First-principles data

ordered ZnSe0.375Te0.625 (P3m1) | WC (remark: doubtful: it includes the strain energy of another functional's geometry) | formation enthalpy -0.37 eV atom⁻¹
AgBr4 (C2/m) | r2SCAN+D3(BJ) | formation enthalpy -0.33 eV atom⁻¹
Pd2Cu2Sn (C2/m) | PET-OMat-S (machine-learned potential) | formation enthalpy -0.27 eV atom⁻¹
Ni5Si (P-62m) | DFT-r2SCAN | formation enthalpy -0.25 eV atom⁻¹
HfNiC2 (P4/nmm) | rev-vdW-DF2 | formation enthalpy -0.35 eV atom⁻¹
TaZrCN (R-3m) | DFT-PBEsol | formation enthalpy -1.22 eV atom⁻¹
Sb2AuTe4 (P3m1) | PET-OMat-S (machine-learned potential) (remark: doubtful: it includes the strain energy of another functional's geometry) | formation enthalpy 0.06 eV atom⁻¹
PdTl2F6 (P-3m1) | BEEF-vdW | formation enthalpy -1.75 eV atom⁻¹
ZrSnSe4 (P2/m) | revTPSS (remark: doubtful: it includes the strain energy of another functional's geometry) | formation enthalpy -0.86 eV atom⁻¹
ScTiIr2 (P4/mmm) | DFT-PBEsol | formation enthalpy -0.93 eV atom⁻¹
MnTiCu (P4/nmm) | DFT-PBEsol | formation enthalpy 0.04 eV atom⁻¹
Ti2Ta3Hf3 (Immm) | SG4 | formation enthalpy 0.16 eV atom⁻¹